r2SCAN molecular dynamics predicts that a knocked-on oxygen atom in HfO₂ (monoclinic baddeleyite structure, axes a < b < c, β = 99°, bonded to 4 Hf, 192-atom cell at 0 K, kicked along [1 0.58 -0.25], 31° from pointing at a bonded neighbour, on a line that passes 1.0 Å from the O atom 2.8 Å ahead) has a farthest excursion of the struck atom (after a recoil of 11.9 eV) of 1.38 Å, a farthest excursion of the struck atom (after a recoil of 17.2 eV) of 1.75 Å, a farthest excursion of the struck atom (after a recoil of 20.6 eV) of 2.06 Å, a farthest excursion of the struck atom (after a recoil of 24.8 eV) of 4.27 Å, a farthest excursion of the struck atom (after a recoil of 29.7 eV) of 4.67 Å and a farthest excursion of the struck atom (after a recoil of 32.6 eV) of 4.55 Å.
r2SCAN molecular dynamics predicts that a knocked-on carbon atom in SiC (P6₃mc) (4H polytype, on one of the polytype's inequivalent sites, bonded to 4 Si, 192-atom cell at 0 K, kicked about 3° off [0001], 68° from pointing at a bonded neighbour, on a line that passes 0.2 Å from the Si atom 3.1 Å ahead) has a farthest excursion of the struck atom (after a recoil of 11.9 eV) of 1.54 Å, a farthest excursion of the struck atom (after a recoil of 14.3 eV) of 1.66 Å, a farthest excursion of the struck atom (after a recoil of 17.2 eV) of 1.78 Å, a farthest excursion of the struck atom (after a recoil of 20.6 eV) of 1.88 Å, a farthest excursion of the struck atom (after a recoil of 24.8 eV) of 1.96 Å and a farthest excursion of the struck atom (after a recoil of 29.7 eV) of 2.03 Å.